Calculations on a pair made of an aluminum vacancy defect and scandium replacing aluminum in aluminum nitride (total spin moment of 1 μB in the -2 charge state and 0 μB in the -3 charge state, with a metastable structure in the -2 charge state) with HSE yield a mass-weighted atomic displacement between the relaxed -2 and -3 charge states of 1.62 amu^½ Å and a largest atomic displacement between the -2 and -3 charge states of 0.20 Å.

With HSE, we obtain for a pair made of the fluorine interstitial and a substitutional sulfur impurity in silicon (net magnetization 0 μB (q = +1), 1 μB (q = 0)) (remark: it has rearranged away from the named sites; depends on the cell's size) a mass-weighted atomic displacement between the relaxed +1 and 0 charge states of 0.34 amu^½ Å and a largest atomic displacement between the +1 and 0 charge states of 0.02 Å.